DFT results

formula & space group & method & bulk modulus B [GPa] \\
\hline
AlZn$_3$Ba & I4mm & DFT-HSE06 & 44 \\
Sn4O & Pm-3m & DFT-PBEsol & 66 \\
ordered Sc$_{0.8}$In$_{0.2}$N & I4/m & DFT-PBEsol & 205 \\
NaRhTe2 & R-3m & DFT-PBEsol & 45 \\
Cu$_3$PdPt$_2$ & P4/mmm & MACE-MPA-0 (machine-learned potential) & 158 \\
La2RhAuC & P4/mmm & DFT-HSE06 & 101 \\
Zn2AsBr & I-42d & PET-MAD-S 1.6 (machine-learned potential) & 41 \\
Pt$_3$Rh & Pmmm & PET-OMAD-S (machine-learned potential) & 272 \\
SnGeTiO$_6$ & P312 & revPBE0 & 223 \\
Al$_2$GaInSb$_3$As & Cm & PET-OMAD-S (machine-learned potential) & 51 \\
Na2MgSiSe4 & I-42m & N12 & 29 \\
ordered In$_{0.25}$Al$_{0.75}$Te & P6$_3$mc & PET-MAD-S 1.6+D3(BJ) (machine-learned potential) & 27 \\
Pb$_2$TeI$_2$ & R$\bar{3}$m & rVV10 & 23 \\
CuNa$_5$O$_2$Te & P4/mmm & PET-MAD-S 1.6 (machine-learned potential) & 34 \\
PbPtPO$_6$ & P312 & MACE-MPA-0 (machine-learned potential) & 88 \\
Sn3Si2 & I41/amd & GFN1-xTB (tight binding) & 66 \\
TiVGe & Pmmn & DFT-PBEsol & 164 \\
ordered In$_{0.625}$Al$_{0.375}$P & R3m & PET-MAD-S 1.6 (machine-learned potential) & 70 \\
IrTiP & F$\bar{4}$3m & DFT-PBEsol & 203 \\
Rh$_2$AlSi & P4/mmm & MACE-MPA-0 (machine-learned potential) & 212 \\
Al$_3$Ga$_2$Se$_8$ & C2/m & DFT-PBEsol & 65 \\
Ni$_2$La$_2$GeAs & P$\bar{6}$m2 & DFT-PBEsol & 101 \\
In$_7$P$_3$As$_4$ & R3m & DFT-PBEsol & 60 \\
WTa & P4/nmm & PET-OMAD-S (machine-learned potential) & 227 \\
InNaS$_2$ & P$\bar{3}$m1 & WC & 49 \\
Y$_2$Se$_3$ & C2/c & PET-OMat-S (machine-learned potential) & 46 \\
CdZn3S3Se & R3m & DFT-PBEsol & 69 \\
IrCoZr$_2$La & Cmcm & DFT-PBEsol & 121 \\
AlAuS$_2$ & R$\bar{3}$m & DFT-PBEsol & 86 \\
In$_3$Ge$_2$Bi$_2$ & C2/m & DFT-PBEsol & 39 \\
RhPt2Sn & P4/mmm & MACE-MPA-0 (machine-learned potential) & 198 \\
AlGa$_2$Zr & P4/mmm & DFT-HSE06 & 103 \\